DFT (r2SCAN) gives orthorhombic intermetallic MgPdGa (Pnma) a magnetic moment of 0.0 μB per atom.
DFT (r2SCAN) predicts that rhombohedral titanium tungsten sulfide (Ti₁₅WS₃₂) (R3̄m) (remark: the magnetic order is undecided) has a magnetic moment of 0.0 μB per atom.
DFT (PBEsol) gives cubic scandium thallium boride (Sc₃TlB) (Pm3̄m) a magnetic moment of 0.0 μB per atom.
DFT (r2SCAN) gives tetragonal intermetallic LiSrCa₂ (P4mm) a magnetic moment of 0.0 μB per atom.
r2SCAN+rVV10 gives monoclinic barium magnesium sulfide (BaMg₂S₃) (C2/m) a magnetic moment of 0.0 μB per atom.
DFT (PBEsol) gives TaNb8 (I4/mmm) a magnetic moment of 0.0 μB per atom.
r2SCAN+rVV10 predicts that orthorhombic Al2 Ca1 S2 Se2 (Cccm) has a magnetic moment of 0.0 μB per atom.
DFT (r2SCAN) predicts that cubic magnesium nickel antimonide (MgNi₂Sb) (Fm3̄m) has a magnetic moment of 0.0 μB per atom.